Relaxed structures from a DFT study of Ge on Al's site next to N on O's site in Al2O3 (R-3c)

They can include metastable forms, forms that only their symmetry keeps from distorting, and reference structures, such as a clean host or a free molecule. Many lattices were held, and may come from another functional. Learned potentials proposed many of the starting structures, and made any amorphous part.

A supercell with the defect (75 Al, 1 Ge, 1 N and 113 O atoms, charge -1, net moment 1 μB), relaxed in HSE06:
190
Lattice="4.7596 10.9917 -4.3321 7.1393 -9.6178 -4.3321 -11.8989 -1.374 -4.3321" pbc="T T T"
Al -0.004 -0.001 -11.072
Al -0.009 -2.744 -10.584
Al -2.381 1.368 -10.589
Al 2.38 1.369 -10.592
O -3.113 -5.393 -9.751
O -0.916 -4.148 -9.781
O -3.103 -2.874 -9.779
O 1.65 -2.861 -9.753
O -0.733 -1.254 -9.76
O 4.032 -1.26 -9.752
O -3.315 0.003 -9.775
O 1.463 0.001 -9.755
O 6.219 0.001 -9.754
O -0.715 1.279 -9.778
O 4.033 1.261 -9.753
O 1.651 2.847 -9.746
O -3.109 2.859 -9.75
O -0.925 4.123 -9.749
O -3.115 5.379 -9.746
Al -4.76 -5.496 -8.902
Al 0.001 -5.494 -8.907
Al -2.403 -1.378 -8.852
Al 2.381 -1.374 -8.905
Al 7.137 -1.376 -8.904
Al -0.004 2.745 -8.908
Al 4.76 2.744 -8.907
Al -4.76 2.752 -8.903
Al -2.39 6.867 -8.908
Al -4.778 0.007 -8.455
Al -4.759 -8.247 -8.422
Al -2.378 -4.137 -8.445
Al 2.377 -4.118 -8.421
Al 0.004 -0.002 -8.435
Al 4.762 0 -8.425
Al 9.519 -0.001 -8.425
Al -2.382 4.126 -8.426
Al 2.376 4.099 -8.424
Al -4.762 8.248 -8.421
O -3.961 -1.425 -7.751
O -1.599 -2.694 -7.68
O -1.652 -0.026 -7.671
O -3.833 -9.62 -7.586
O -6.412 -8.354 -7.586
O -1.651 -8.359 -7.583
O -4.032 -6.766 -7.58
O 0.729 -6.761 -7.58
O -6.218 -5.501 -7.585
O -1.46 -5.515 -7.593
O 3.303 -5.488 -7.575
O -4.03 -4.248 -7.585
O 0.734 -4.243 -7.583
O 5.491 -4.23 -7.581
O -6.425 -2.639 -7.584
O 3.122 -2.637 -7.591
O 7.866 -2.639 -7.588
O 0.953 -1.374 -7.61
O 5.682 -1.378 -7.593
O 10.444 -1.375 -7.591
O -6.421 -0.103 -7.59
O 3.121 -0.109 -7.583
O 7.866 -0.113 -7.594
O -4.041 1.493 -7.584
O 0.734 1.486 -7.584
O 5.489 1.494 -7.597
O 10.248 1.488 -7.591
O 3.303 2.741 -7.581
O -6.221 2.753 -7.58
O -1.456 2.764 -7.585
O 8.06 2.751 -7.59
O -4.035 4.018 -7.587
O 0.727 4.004 -7.578
O 5.486 4.013 -7.582
O -6.409 5.609 -7.586
O -1.657 5.606 -7.577
O 3.104 5.582 -7.57
O -3.838 6.873 -7.582
O -6.41 8.133 -7.582
O -1.652 8.132 -7.581
O -4.026 9.729 -7.58
O 0.912 6.844 -7.549
Al -4.747 -2.734 -6.77
Al 7.14 1.372 -6.751
Al -7.139 -6.872 -6.739
Al -2.382 -6.875 -6.738
Al 2.377 -6.86 -6.73
Al 0.001 -2.739 -6.737
Al 4.761 -2.744 -6.738
Al 9.518 -2.744 -6.746
Al -7.139 1.376 -6.74
Al -2.38 1.389 -6.749
Al 2.383 1.368 -6.736
Al -4.764 5.5 -6.738
Al -0.007 5.486 -6.73
Al 4.76 5.499 -6.739
Al -2.378 9.618 -6.738
Al 2.386 -9.611 -6.253
Al -4.762 -5.49 -6.254
Al -0.002 -5.502 -6.26
Al 4.764 -5.494 -6.255
Al -7.129 -1.374 -6.266
Al 2.373 -1.382 -6.257
Al 7.142 -1.367 -6.257
Al -9.519 2.748 -6.259
Al 0.002 2.748 -6.259
Al -4.756 2.753 -6.256
Al 4.76 2.751 -6.261
Al -2.38 6.872 -6.259
Al 7.136 6.872 -6.259
Al 2.371 6.868 -6.246
Ge -2.289 -1.384 -6.049
O 6.367 0.125 -5.475
O 4.03 -9.731 -5.412
O 1.649 -8.133 -5.41
O 6.417 -8.131 -5.414
O -0.923 -6.885 -5.419
O 3.842 -6.867 -5.412
O -3.112 -5.64 -5.408
O 1.654 -5.618 -5.413
O 6.415 -5.608 -5.414
O -0.731 -4.065 -5.406
O -5.523 -4.024 -5.42
O 4.044 -4.015 -5.41
O -3.366 -2.897 -5.362
O 1.512 -2.782 -5.423
O -8.06 -2.742 -5.412
O 6.219 -2.745 -5.416
O -10.242 -1.48 -5.402
O -5.47 -1.483 -5.427
N -0.632 -1.501 -5.395
O 4.031 -1.49 -5.419
O -7.864 0.11 -5.415
O 1.685 0.127 -5.411
O -3.154 0.26 -5.353
O -10.437 1.374 -5.415
O -5.692 1.384 -5.411
O -0.924 1.402 -5.409
O 3.844 1.385 -5.415
O -7.87 2.634 -5.417
O 1.654 2.642 -5.416
O 6.406 2.648 -5.422
O -3.109 2.687 -5.419
O -5.487 4.235 -5.416
O -0.726 4.239 -5.413
O 4.031 4.233 -5.414
O -3.304 5.507 -5.415
O 1.458 5.491 -5.404
O 6.216 5.496 -5.417
O -0.734 6.757 -5.412
O 4.03 6.754 -5.411
O 1.647 8.357 -5.411
O 6.417 8.353 -5.403
O 3.837 9.616 -5.412
Al 4.762 -8.243 -4.574
Al 2.388 -4.129 -4.572
Al -9.516 0 -4.572
Al -4.782 0.012 -4.557
Al 0.019 0.012 -4.577
Al 4.757 -0.002 -4.583
Al -2.38 4.141 -4.573
Al 2.382 4.12 -4.572
Al 4.762 8.243 -4.571
Al -2.359 -4.179 -4.545
Al 2.378 -6.872 -4.091
Al -4.764 -2.78 -4.088
Al 0.007 -2.727 -4.096
Al 4.759 -2.749 -4.091
Al -7.144 1.38 -4.094
Al -2.382 1.404 -4.071
Al 2.389 1.375 -4.093
Al 0.003 5.495 -4.089
Al 4.758 5.498 -4.092
O -4.025 -1.265 -3.261
O -6.218 0.001 -3.251
O 3.105 5.381 -3.255
O 3.108 -5.387 -3.249
O 0.924 -4.12 -3.245
O -1.658 -2.886 -3.224
O 3.117 -2.864 -3.238
O 0.756 -1.257 -3.201
O -1.462 0.02 -3.224
O 3.306 0.004 -3.247
O -4.041 1.278 -3.218
O 0.737 1.269 -3.249
O -1.648 2.874 -3.24
O 3.109 2.861 -3.248
O 0.922 4.119 -3.246
Al -2.373 -1.377 -2.407
Al 2.392 -1.372 -2.397
Al 0.005 2.747 -2.402
Al 0.008 -0.007 -1.928
